[strained cells' levels (r2SCAN, without spin-orbit coupling)] tetragonal KLiS (#129): DP constant for holes = 1.6 eV
[r2SCAN+rVV10] trigonal NiGaSi2 (#156): atomic volume = 15 Å3/atom
[LDA] tetragonal BaAl2Si2 (#139), compare: structure: band gap calculated within the local density approximation = 0.00 eV
[HSE06] trigonal SrCd2O3 (#164): ΔH_f = -1.6 eV atom⁻¹
[HSE06] triclinic P2TeO7 (#2): theoretical band gap = 5.6 eV
[Boltzmann equation in PET-MAD, on a structure that the potential relaxed and DFT didn't] Rb2S (Fm-3m), temperature: 300: mean lattice thermal conductivity κ_L at 300 K (BTE, machine learning potential) = 2.99 W/(m·K), maximum directional lattice thermal conductivity κ_lat at T = 300 K (BTE with MLIP force constants) = 2.99 W/(m·K), LTC in the most thermally resistive direction at 300 K from the phonon Boltzmann equation with MLIP force constants = 2.99 W/(m·K), MLIP-based Boltzmann-transport lattice thermal conductivity anisotropy (highest/lowest direction) at 300 K = 1.00, isotropic average of κ_l at 300 K in the absence of isotopic disorder (MLFF-based Boltzmann transport calculation) = 3.01 W/(m·K), mean relative phonon linewidth at 300 K (BTE, machine-learning potential) = 4.9 %
[r²SCAN] B2SeS (P3m1): ρ = 3.43 g/cm^3, cohesive energy per atom = 4.78 eV atom⁻¹
[phonons alone in r2SCAN, at 300 K] orthorhombic YCu3Ga2 (#65): electron λ_mfp (300 K, r2SCAN) = 10.2 nm